With LAK ΔSCF on r²SCAN geometries, we obtain for an O atom (of a hydroxyl; neighbours Zn at 1.92 Å (which has 4 O), Zn at 2.04 Å (4 O), In at 2.35 Å (6 O); H at 1.000 Å; 1.0 Å from the defect) at interstitial H (charge -1; as a hydroxyl; nearest metals Zn at 2.3 Å, Zn at 2.4 Å, In at 2.8 Å, Zn at 3.0 Å and In at 3.0 Å) in amorphous In-Zn oxide (In:Zn = 1:2) (remark: a learned potential made the glass; it may ionize in a larger cell; metals trap two of the electrons, and in HSE06 such forms are almost never as stable as charge +1; without the cell's charged background, about 0.2 eV higher per unit of positive charge) an E$_B$(O 1s) − ⟨E$_B$(O 1s, defect-free film)⟩ of 1.46 eV.
Calculations on an O atom (neighbours Ga at 1.89 Å (which has 5 O), In at 2.14 Å (6 O), In at 2.18 Å (6 O), In at 2.48 Å (6 O)) in amorphous multicomponent oxide with In, Ga and Zn cations in a mole ratio of 2:1:1 (defect-free, melt-quenched sample 8) with HSE06 ΔSCF on r²SCAN geometries (remark: not checked against measurements; a learned potential made the glass) yield an E$_B$(O 1s) − ⟨E$_B$(O 1s, defect-free film)⟩ of -0.07 eV.
Calculations on an O atom (bonded to Ru; one of 2 alike) of intact adsorbed RuO4 on bare TiO$_2$ anatase (101) surface (at a coverage of 0.86/nm²) with r²SCAN ΔSCF on r²SCAN+rVV10 geometries (remark: not checked against measurements; less sure, as electrons probably drifted into a level that the hole pulls down) yield a chemical shift ΔE$_b$ of the oxygen 1s binding energy relative to oxygen bonded to ruthenium in RuO$_4$ vapour of -1.39 eV and a final-state effect on the O 1s core-electron binding energy shift from O bonded to Ru in gaseous RuO$_4$ of -2.21 eV.
With r²SCAN ΔSCF, we obtain for an O atom (of a hydroxyl; neighbours Zn at 2.03 Å (which has 4 O), Zn at 2.04 Å (4 O), Zn at 2.14 Å (4 O); H at 0.985 Å; 0.98 Å from the defect) at interstitial H (charge -1; as a hydroxyl; nearest metals Zn at 2.5 Å, Zn at 2.5 Å, Zn at 2.5 Å, Zn at 2.8 Å and Ga at 3.2 Å) in amorphous In-Ga-Zn oxide (In:Ga:Zn = 1:1:4) (remark: a learned potential made the glass; it may ionize in a larger cell; metals trap two of the electrons, and in HSE06 such forms are almost never as stable as charge +1; without the cell's charged background, about 0.2 eV higher per unit of positive charge) an E$_B$(O 1s) − ⟨E$_B$(O 1s, defect-free film)⟩ of 1.59 eV.
Calculations on an O atom (bonded to 2 Zr at 1.98 to 2.03 Å with an angle of 139°; 5.3 Å from the defect's centre; 5.2 Å into the amorphous ZrO2 from the other interface) at an O vacancy (charge +1; spin moment 1 μB; 1.8 Å into the amorphous ZrO2 from the interface) in a stack of amorphous ZrO2 on amorphous Al2O3 with HSE06 ΔSCF (remark: atoms' shifts narrowly missed their lab check; one small model of the interface; the mean of any spin-split line) yield a change in the same atom's O 1s binding energy on introducing the defect of 0.16 eV.
With HSE06 ΔSCF on r²SCAN geometries, we obtain for the F$_{\mathrm{O}}$-H$_{\mathrm{i}}$ complex in tetragonal ZrSiO$_4$ (zirconium orthosilicate) (#141) (charge 0, atom: O with 1 Si at 1.65 Å and 2 Zr at 2.11 to 2.17 Å, 2.2 Å from the defect) (remark: such values missed their lab check) an E$_B$(O 1s) − E$_B$(O 1s, perfect crystal) of -0.48 eV.
Calculations on an O atom (neighbours Zn at 1.94 Å (which has 4 O), Zn at 1.95 Å (4 O), Zn at 1.96 Å (4 O), Zn at 1.97 Å (4 O); 2.59 Å from the defect) at an O vacancy holding one H (charge +1; as H on metal; the missing O was bonded to 2 In and 2 Zn; nearest metals Zn at 2.2 Å, Zn at 2.3 Å, In at 2.3 Å, In at 2.6 Å and In at 3.0 Å) in a-In-Zn-O (cation ratio In:Zn = 2:1) with HSE06 ΔSCF on r²SCAN geometries (remark: not checked against measurements; a learned potential made the glass; without the cell's charged background, about 0.2 eV higher per unit of positive charge) yield an E$_B$(O 1s) − ⟨E$_B$(O 1s, defect-free film)⟩ of 0.52 eV.
Calculations on Fe$_{\mathrm{i}}$ in α-aluminium oxide (charge +2, atom: O with 4 Al at 1.89 to 2.06 Å and 1 Fe at 1.95 Å, 2.0 Å from the defect) with r²SCAN ΔSCF (remark: such values missed their lab check; the ground state's spin is unsure) yield an E$_B$(O 1s) − E$_B$(O 1s, perfect crystal) of 1.28 eV, an initial-state O 1s binding-energy shift with respect to the pristine crystal of 1.65 eV and a final-state contribution to the O 1s core-level shift relative to the perfect crystal of -0.37 eV.